{"formula": "ordered Li3Ba0.5Ca1.5PN4", "sg": "P21/c, monoclinic", "xc": "r2SCAN", "total magnetic moment per atom [μB/atom]": 0.00}
{"formula": "PmAlO3", "sg": "Pnma, orthorhombic", "xc": "BEEF-vdW", "remark": "4f moments left out", "total magnetic moment per atom [μB/atom]": 0.00}
{"formula": "3R-NbS2", "sg": "R3m", "xc": "vdW-DF-cx", "total magnetic moment per atom [μB/atom]": 0.00}
{"formula": "ordered Mg0.75Zn1.25PtO4", "sg": "Cm, monoclinic", "xc": "r2SCAN", "total magnetic moment per atom [μB/atom]": 0.00}
{"formula": "Tm4GaTe3", "sg": "P2/c, monoclinic", "xc": "PBEsol", "remark": "4f moments left out", "total magnetic moment per atom [μB/atom]": 0.00}
{"formula": "lithium metavanadate", "sg": "Pbcn, orthorhombic", "xc": "r2SCAN+U", "total magnetic moment per atom [μB/atom]": 0.00}
{"formula": "Li2Cd2S3", "sg": "R-3m, rhombohedral", "xc": "r2SCAN+rVV10", "total magnetic moment per atom [μB/atom]": 0.00}
{"formula": "La16TbIr15O48", "sg": "P-1, triclinic", "xc": "r2SCANh", "remark": "4f moments left out", "total magnetic moment per atom [μB/atom]": 0.00}